[r2SCAN] InAlTe₃ in P2₁/c: conduction-band effective mass = 0.55 mₑ
[LAK] AlGaBi₂V₄O₁₆ in P1 (remark: doubtful): conduction-band effective mass = 2.57 mₑ
[HSE06] NaAlSe₂ in I-42d: conduction-band effective mass = 0.23 mₑ
[r2SCAN] Na₅RuO₄ in C2/m (remark: doubtful): conduction-band effective mass = 4.15 mₑ
[LDA] Ba₅SSe₄ in Immm (remark: doubtful): conduction-band effective mass = 0.40 mₑ
[rev-vdW-DF2] PbO in Pnma (remark: doubtful): conduction-band effective mass = 0.28 mₑ
[MGGAC] Sn₄Ge₁₀SiC in P1 (remark: doubtful: the gap is so narrow that the bands may be inverted): conduction-band effective mass = 0.07 mₑ
[PBEsol+D3(BJ)] epsilon-InSe: conduction-band effective mass = 0.07 mₑ [expt.: InSe (phase not stated): electron mass = 0.143 m_e]
[r2SCAN+D4] Ba₂Ag₂S₂Se in C2/m: conduction-band effective mass = 0.31 mₑ
[MS-PBEl] Os4Sb4Te3S in P1: conduction-band effective mass = 0.59 mₑ
[LDA] Ga₅N₂P₂As in Imm2 (remark: doubtful: the gap is so narrow that the bands may be inverted): conduction-band effective mass = 0.05 mₑ
[PBEsol] Cs₄RhO₄ in C2/m (remark: doubtful): conduction-band effective mass = 2.94 mₑ
[r2SCAN] SrCa5HfO8 in Immm: conduction-band effective mass = 0.70 mₑ
[rVV10] Zr2Sn2S7Se in Pm, sheet, 1 layer: conduction-band effective mass = 0.63 mₑ
[TASK] CsRbMg2P2 in P4mm: conduction-band effective mass = 0.43 mₑ
[r2SCAN] Au2BrI in P42cm: conduction-band effective mass = 0.50 mₑ